First-principles data

DFT (PBEsol) run on γ′-AlPt3, biaxially strained by +1.6% in the (110) plane, cell otherwise fixed finished: N(E) within ~0.2 eV of E_F = 0.692 states/eV per atom, mean Fermi velocity ⟨v_F⟩ = 3.770 10⁵ m/s, strain-induced change in total energy = 12.98 meV/atom, ⟨σ_∥⟩ (tension positive) = 8.507 GPa
rVV10 run on hexagonal PtRh5 in P-62m finished: N(E) within ~0.2 eV of E_F = 1.822 states/eV per atom
PBEsol+SOC run on TiAu2Al in P4/mmm finished: N(E) within ~0.2 eV of E_F = 0.631 states/eV per atom, maximum spin magnetic moment on a single atom = 0.701 μ_B, maximum absolute site-resolved orbital moment m_orb = 0.016 μ_B
DFT-LDA run on orthorhombic CuPo2Rb2 in Ibam, +1% equibiaxial strain in (001) finished: N(E) within ~0.2 eV of E_F = 0.910 states/eV per atom
DFT (PBEsol) run on monoclinic CoGe4Ni2 in C2/m finished: N(E) within ~0.2 eV of E_F = 0.367 states/eV per atom
vdW-DF3-opt2 run on Ti3CrB4 in R-3m finished: N(E) within ~0.2 eV of E_F = 0.422 states/eV per atom
OFR2 run on rhombohedral Ga3Hf2Ir in R-3m finished: N(E) within ~0.2 eV of E_F = 0.506 states/eV per atom
r2SCAN+SOC run on monoclinic AlAs2Ga4N3 in Cm finished: N(E) within ~0.2 eV of E_F = 0.030 states/eV per atom
DFT (PBEsol) run on tetragonal AgPt4Sb3Sr2 in P-4m2, -1.5% strain applied along the [001] axis (remark: doubtful) finished: N(E) within ~0.2 eV of E_F = 0.375 states/eV per atom
v2-sregTM run on orthorhombic MnTe2 in Pnnm finished: N(E) within ~0.2 eV of E_F = 0.256 states/eV per atom, maximum spin magnetic moment on a single atom = 1.579 μ_B; vs lab value: MnTe2 (pyrite, Pa-3): ordered moment = 5 μB (for Mn)
HISS run on Ta3VRh2 in Fmm2 finished: N(E) within ~0.2 eV of E_F = 0.453 states/eV per atom
SOGGA run on monoclinic B6NbV in Cm finished: N(E) within ~0.2 eV of E_F = 0.142 states/eV per atom
DFT (r2SCAN) run on tetragonal Pd6SbSc in P4/mmm, +2.4% equibiaxial strain in (100) finished: N(E) within ~0.2 eV of E_F = 0.355 states/eV per atom, strain-induced change in total energy = 15.06 meV/atom, ⟨σ_∥⟩ (tension positive) = 6.142 GPa
DFT (PBEsol) run on rhombohedral Li6Si in R-3m finished: N(E) within ~0.2 eV of E_F = 0.287 states/eV per atom
HSEsol run on rhombohedral AgTi4 in R-3m finished: N(E) within ~0.2 eV of E_F = 0.768 states/eV per atom
optB86b-vdW run on tetragonal Ag4NiSc5 in P4/mmm finished: N(E) within ~0.2 eV of E_F = 0.870 states/eV per atom